{"formula": "amorphous InGaZnO4", "case": "In atom (bonded to 6 O; 3.94 Å from the defect) at an O vacancy holding one H (charge +1; as H on metal; the missing O was bonded to 1 In and 3 Zn; nearest metals Zn at 1.9 Å, Zn at 2.0 Å, In at 2.0 Å, Zn at 2.8 Å and Zn at 3.3 Å)", "xc": "HSE06 on r2SCAN geometries", "remark": "such values missed their lab check, which had only other elements; a learned potential made the glass; includes a lasting rearrangement of the glass", "quadrupole coupling C_Q of ¹¹⁵In [MHz]": -108}
{"formula": "amorphous indium zinc oxide with an atomic In:Zn ratio of 1:1", "case": "In atom (bonded to 5 O; 2.83 Å from the defect) at an O vacancy (charge 0; the missing O was bonded to 3 In and 1 Zn; nearest metals In at 2.0 Å, In at 2.4 Å, Zn at 2.6 Å, In at 2.8 Å and Zn at 3.4 Å)", "xc": "LAK on r2SCAN geometries", "remark": "such values missed their lab check, which had only other elements; a learned potential made the glass; the sign means little, as η is near 1", "quadrupole coupling C_Q of ¹¹⁵In [MHz]": 340}
{"formula": "amorphous InGaZnO_x (In/Ga/Zn molar ratio 2/2/1)", "case": "In atom (with a share of the trapped electrons; neighbours O at 2.10, 2.12, 2.32 and 2.40 Å; nearest metal In at 2.77 Å; 2.47 Å from the defect) at interstitial H (charge -1; as a hydroxyl; nearest metals In at 2.5 Å, In at 2.7 Å, Ga at 2.8 Å, In at 2.8 Å and In at 2.9 Å)", "xc": "LAK on r2SCAN geometries", "remark": "such values missed their lab check, which had only other elements; a learned potential made the glass; metals trap two of the electrons, and in HSE06 such forms are almost never as stable as charge +1; the sign means little, as η is near 1", "quadrupole coupling C_Q of ¹¹⁵In [MHz]": -249, "field-gradient asymmetry η": 0.92}
{"formula": "amorphous InGaZnO_x (In/Ga/Zn molar ratio 5/1/6)", "case": "In atom (bonded to 6 O at 2.08 to 2.44 Å), defect-free, quenched sample 1", "xc": "LAK on r2SCAN geometries", "remark": "such values missed their lab check, which had only other elements; a learned potential made the glass", "quadrupole coupling C_Q of ¹¹⁵In [MHz]": -203}